DFT results

Formula, Case, Functional, Remark, C_Q (e²qQ/h) of ⁶⁷Zn [MHz], Asymmetry parameter of the nuclear quadrupole interaction
a-InGaZnO4 at a low density of 5.53 g/cm³, "Zn atom (bonded to 4 O; 3.67 Å from the defect) at an O vacancy (charge +2; the missing O was bonded to 2 In and 1 Zn; nearest metals In at 2.2 Å, In at 2.4 Å, Zn at 2.6 Å, Zn at 3.7 Å and Zn at 3.7 Å)", r2SCAN meta-GGA, such values missed their lab check; a learned potential made the glass, -21.1, 0.64